First-principles data

Crystal & Space group & Theory & Result & expt. \\
\hline
BFO & R3m & r²SCAN+U & net moment 0.0 μB/atom & BiFeO3 (perovskite): saturation moment per atom = 0.01 μB (in a saturating field, 5 K, weak ferromagnetism of canted antiferromagnet, epitaxial film, SQUID magnetometry) \\
Au1 S2 Y1 & Pnma & r²SCAN shifted to the HSE06 gap & onset of direct absorption at 1 per μm 3.36 eV; calculated onset above band gap 0.32 eV; onset of direct absorption at 10 per μm 3.71 eV; direct absorption at 589 nm 0.00 per μm; efficiency of an ideal solar cell 0.5 μm thick by direct absorption 1.9 % & - \\
Au15 Ba2 Sn2 & R$\bar{3}$m & r2SCAN & field gradient Vzz (Ba) 7.16 ×10²¹ V/m²; field gradient's asymmetry (Ba) 0.00; quadrupole coupling size (Ba) 40.8 MHz; highest NQR line (Ba) 20.4 MHz; field gradient Vzz (Sn) -23.6 ×10²¹ V/m²; field gradient's asymmetry (Sn) 0.00 & - \\
Mg1 Sr1 Zn1 & P4/nmm & r2SCAN & mean Bader basin volume (Sr) 24.1 Å³; mean Bader basin volume (Mg) 11.9 Å³; mean Bader basin volume (Zn) 48.2 Å³ & - \\